First-principles data

| compound | case | theory | remark | result |
|---|---|---|---|---|
| methylated amorphous SiO₂ with 2.8 × 10¹⁴ Si-CH₃/cm² and 1.4 × 10¹⁴ OH/cm² (SiOCH model) | SiCl4 adsorbed, surface cell area 1.45 nm² | rev-vdW-DF2//r2SCAN+rVV10 | not checked against measurements; one patch of a glass that a learned potential made; the slab may have a lower form | molecular ΔE_ads (negative for binding) -0.43 eV |
| amorphous InGaZnO4 | O atom (bonded to 1 In, 1 Ga and 2 Zn; 3.89 Å from the defect) at interstitial H (charge +1; as a hydroxyl; nearest metals Zn at 2.4 Å, In at 2.7 Å, In at 2.9 Å, Zn at 2.9 Å and In at 2.9 Å) | HSE06 on r2SCAN geometries | such values missed their lab check; a learned potential made the glass; includes a lasting rearrangement of the glass | ¹⁷O quadrupolar coupling constant C_Q -2.88 MHz |
| bare (0001)-oriented ruthenium surface | N atom (bonded to 2 H and C, and to Ru of the surface) of intact adsorbed MeNH2, adsorbed at a surface density of 0.99 × 10¹⁴ per cm² | r2SCAN ΔSCF on r2SCAN+rVV10 geometries | not checked against measurements | core-level N 1s binding-energy shift (relative to N bonded to 2 H and C in gaseous MeNH2, after adding the adsorbate-free surface's work function) -0.22 eV; initial-state part of the N 1s shift (relative to N bonded to 2 H and C in gaseous MeNH2, after adding the adsorbate-free surface's work function) 3.12 eV; final-state (screening) part of the N 1s shift (relative to N bonded to 2 H and C in gaseous MeNH2, after adding the adsorbate-free surface's work function) -3.34 eV |